[PBEsol] GeSi2O6 [C2], biaxially strained by +2% in the (001) plane (remark: doubtful): longest O bond length in the first coordination shell = 1.760 Å
[PBE] LiPd2FeO4 [C2/m], +1% biaxial strain in the (010) plane: longest O bond length in the first coordination shell = 2.035 Å, out-of-plane strain normal to (010) = -0.675 %
[PBE] ScAlO3 [Cm], -2% biaxial strain in the (100) plane: longest O bond length in the first coordination shell = 2.148 Å, out-of-plane strain normal to (100) = 2.118 %
[PBEsol] TiVO4 [P21/m], -2% uniaxial strain along [010]: longest O bond length in the first coordination shell = 1.997 Å, mean ε_trans = 0.373 %
[PBE] LaLuO3 [P3m1], +1.6% uniaxial strain along [0001], other dimensions held: longest O bond length in the first coordination shell = 3.146 Å
[r2SCAN] Ti2CaBaO6 [Pmm2], +4.5% uniaxial deformation along [010]: longest O bond length in the first coordination shell = 2.118 Å, mean ε_trans = -1.420 %
[r2SCAN] Zr2Pb4Sb2O13 [Imm2], -1.2% uniaxial deformation along [100]: longest O bond length in the first coordination shell = 2.324 Å, mean ε_trans = 0.342 %
[PBEsol] SnSiO4 [P2], biaxially strained by +1% in the (001) plane: longest O bond length in the first coordination shell = 1.940 Å, out-of-plane strain normal to (001) = -0.486 %
[PBEsol] AuNaH2O2 [Pm], pressurized to 12 GPa (remark: doubtful: the cell's symmetry or starting geometry may have kept it from a lower structure): longest O bond length in the first coordination shell = 0.998 Å, ΔV/V = -15.57 %
[rev-vdW-DF2] SnO [Cmc21]: longest O bond length in the first coordination shell = 2.428 Å
[PBE] RuTiO4 [Cmmm]: longest O bond length in the first coordination shell = 2.009 Å
[PBE] GaAlO3 [Cm], +1% biaxial strain in the (100) plane: longest O bond length in the first coordination shell = 2.132 Å, out-of-plane strain normal to (100) = -1.114 %
[r2SCAN] Zr2TiHfO8 [P-1], biaxially strained by -3% in the (001) plane: longest O bond length in the first coordination shell = 2.130 Å, out-of-plane strain normal to (001) = 2.463 %
[PBE+D3(BJ)] Zn2SO4 [P2/c], biaxially strained by -1.5% in the (001) plane: longest O bond length in the first coordination shell = 1.507 Å, out-of-plane strain normal to (001) = 1.580 %
[PBE] ScLuAl2O6 [Pmma], at 4 GPa: longest O bond length in the first coordination shell = 2.129 Å, ΔV/V = -2.052 %
[PBE] Sn3GeO8 [Immm]: longest O bond length in the first coordination shell = 2.103 Å